Compound; Case; Functional; Remark; Quadrupole coupling C_Q of ⁶⁷Zn [MHz]; Field-gradient asymmetry η
amorphous InGaZnO₄ quenched at 270 K/ps; Zn atom (bonded to 4 O at 1.91 to 2.08 Å), quenched structure 6, no defects; DFT (r2SCAN); "such values missed their lab check; a learned potential made the glass; the sign means little, as η is near 1"; 18.8; 0.99